DFT results

r²SCAN ΔSCF on r²SCAN+rVV10 geometries predicts that a surface C atom (bonded to 4 H; 0.7 Å above the adsorbate-free surface's top heavy atom) beside reacted atomic H (turned into CH4 (with CH3 from the slab, with no bond to the surface)) on α-cristobalite SiO₂(101) slab terminated by 2.4 Me3SiO and 2.4 OH groups per nm² of surface (θ = 0.61 nm⁻²) (remark: its lab check passed, but had no case like this; one of several forms of this termination; other products may be lower) has a core-level C 1s binding energy (from the vacuum level of the adsorbate-free surface, calibrated to one measured line) of 289.74 eV.

HSE06 ΔSCF on r²SCAN+rVV10 geometries predicts that a C atom (bonded to 3 H and N; one of 6 alike) of intact adsorbed HfCp(NMe2)3 on bare, unpassivated (001) surface of the monoclinic polymorph of HfO₂ (θ = 0.95 nm⁻²) (remark: its lab check passed, but had no case like this; the surface is metastable, as it has a lower form; partly dissociated, with a bond stretched by over 18%; a bond of the surface opens) has a core-level C 1s binding energy (from the vacuum level of the adsorbate-free surface, calibrated to one measured line) of 290.51 eV.

r²SCAN ΔSCF on r²SCAN+rVV10 geometries predicts that a C atom (in C2H6In; bonded to 3 H and In; C-In 2.15 Å) of the adsorbed product of the step O-H* + InMe3 → O-InMe2* + CH4 on amorphous Al₂O₃ surface at a coverage of 7.2 OH per nm² (θ = 0.90 nm⁻²) (remark: its lab check passed, but had no case like this; one small patch, and a learned potential made the glass; the surface is metastable, as it has a lower form; the product may have lower forms) has a core-level C 1s binding energy (from the vacuum level of the adsorbate-free surface, calibrated to one measured line) of 289.50 eV.